formula & space group & system & method & remark & defect formation enthalpy ΔHf [eV] \\
\hline
YRhPtSi2 & I-4m2, no. 119 & neutral O_i, 25-atom supercell, referenced to the pure elements & BEEF-vdW & doubtful: it includes the strain energy of another functional's geometry & -1.74 \\
Mg2RhSi & P6_3/mmc, no. 194 & neutral V_Si, 32-atom supercell, referenced to the pure elements & DFT-HSE06 & doubtful: it includes the strain energy of another functional's geometry & 2.68 \\
YTiNO2 & I212121 & neutral N vacancy, 40-atom cell, from the pure elements & DFT-PBEsol & - & 3.00 \\
ScRh3B & Pm-3m & neutral Rh vacancy, 35-atom cell, from the pure elements & DFT-HSE06 & doubtful: it includes the strain energy of another functional's geometry & 1.64 \\
Pd5CuAs & P4/mmm, no. 123 & neutral Pd_Cu, 28-atom supercell, referenced to the pure elements & DFT-r2SCAN & - & 0.16 \\
Rb2KAt3 & P-3m1, no. 164 & neutral V_K, 24-atom supercell, referenced to the pure elements & DFT-PBEsol & - & 3.96 \\
TaTi3C4 & Cmmm, no. 65 & neutral V_C (next to 1 Ta and 5 Ti), 48-atom supercell, referenced to the pure elements & DFT-PBEsol & doubtful & 0.71 \\
ordered Ga0.25Al0.75As & P3m1, no. 156 & neutral V_Al (site 6 of 6), 64-atom supercell, referenced to the pure elements & r2SCAN+D4 & doubtful: it includes the strain energy of another functional's geometry & 4.36 \\
Ba2SrTi3O9 & Cmm2 & neutral Ba vacancy, 30-atom cell, from the pure elements & DFT-PBEsol & - & 8.91 \\
Sr2AgZn4Ga3 & P-4m2, no. 115 & neutral Ag_Ga (5-fold site), 30-atom supercell, referenced to the pure elements & DFT-PBEsol & doubtful & 0.38 \\
K2CuP & Cmcm, no. 63 & neutral Cu_i, 32-atom supercell, referenced to the pure elements & DFT-HSE06 & doubtful: it includes the strain energy of another functional's geometry & 2.71 \\
Ba2ScPbO6 & Fm-3m, no. 225 & neutral H_i, 40-atom supercell, referenced to the pure elements & vdW-DF2 & doubtful: it includes the strain energy of another functional's geometry & -1.29 \\
Ti3Ta2Nb2Ru7 & Pm & neutral Ru vacancy (site 3 of 7), 28-atom cell, from the pure elements & PET-OMAD-S (machine-learned potential) & - & 2.30 \\
YPdGa2Al4 & P4/mmm, no. 123 & neutral Ga_i, 32-atom supercell, referenced to the pure elements & optB88-vdW & doubtful: it includes the strain energy of another functional's geometry & 2.39 \\
Ti8C4NO3 & R-3m, no. 166 & neutral V_Ti (next to 3 C, 1 N and 2 O), 32-atom supercell, referenced to the pure elements & SevenNet-0 (machine-learned potential) & - & 3.54 \\
ScZn2 & P6/mmm, no. 191 & neutral V_Sc, 36-site supercell, μ_Sc at the Sc-rich limit & mBEEF & doubtful: it includes the strain energy of another functional's geometry & 2.72 \\
NbMo2Si6 & C222, no. 21 & neutral V_Si (next to 4 Mo, 1 Nb and 5 Si), 36-atom supercell, referenced to the pure elements & DFT-PBEsol & - & 2.23 \\
HfZrSn2S8 & C2/m, no. 12 & neutral Hf_Sn, 24-atom supercell, referenced to the pure elements & optPBE-vdW & - & -3.93 \\
Sr3Ca4Zn & P4/mmm, no. 123 & neutral C_i, 32-atom supercell, referenced to the pure elements & DFT (LDA) & doubtful: it includes the strain energy of another functional's geometry & 0.65 \\
Ti2TaZn6 & P6/mmm, no. 191 & neutral Ta_Zn, 27-atom supercell, referenced to the pure elements & DFT (LDA) & doubtful: it includes the strain energy of another functional's geometry & 1.16 \\
MgCuAs & P3m1, no. 156 & neutral V_Cu (10-fold site), 54-atom supercell, referenced to the pure elements & DFT-PBEsol & - & -0.43 \\
CsNi2F6 & I4_1/amd, no. 141 & neutral V_F, 36-atom supercell, referenced to the pure elements & r2SCAN+rVV10 & doubtful: it includes the strain energy of another functional's geometry & 2.91 \\
Zr2PdS4 & I4_1/amd, no. 141 & neutral V_S, 28-atom supercell, referenced to the pure elements & MS0 & doubtful: it includes the strain energy of another functional's geometry & 3.71 \\
HfPd6Al & P4/mmm & neutral Al vacancy, 32-atom cell, from the pure elements & DFT-PBEsol & - & 4.12 \\